Computed values

evGW@r2SCAN gives tetragonal magnesium selenide [P42/mnm] (+1.6% biaxial strain in the (100) plane) a computed smallest direct gap of 4.766 eV. Experimentally, unstrained MgSe (zinc blende, F-43m) has a band gap of 4.05 eV (300 K).
r2SCAN-L predicts that CsScO2 [P4/nmm] (on the lattice of RbScO2) has a computed smallest direct gap of 3.558 eV.
GW (G0W0@HSE06) gives tetragonal Zn4As2IBr [I-4] (+0.8% biaxial strain in the (100) plane) a computed smallest direct gap of 2.578 eV.
HSE06 predicts that rhombohedral Li3MoO3F3 [R3] (at 3 GPa) has a computed smallest direct gap of 5.776 eV.